DFT results

Q: What does r2SCAN give for LiV₇As₈ (space group C2/m)?
A: The largest atomic moment is 1.69 μB, the magnetisation is 0.08 T, the size of the spin polarisation at Fermi level is 12 % and the lead of parallel spins over the best other order is -30.7 meV per magnetic atom.

Task: estimate the r2SCAN+rVV10 result for Mo₃Te₅ (space group Pm).
Answer: largest atomic moment 0.79 μB, magnetisation 0.00 T and lead of parallel spins over the best other order -30 meV per magnetic atom

Task: estimate the r2SCAN result for LaVAl2 (space group R-3m).
Answer: largest atomic moment 2.67 μB, magnetisation 0.44 T, size of the spin polarisation at Fermi level 9 % and lead of parallel spins over the best other order 75 meV per magnetic atom

Task: estimate the r2SCAN+U+rVV10 result for BiFe3O6 (space group Pm).
Answer: largest atomic moment 3.97 μB, magnetisation 0.00 T and lead of parallel spins over the best other order -207 meV per magnetic atom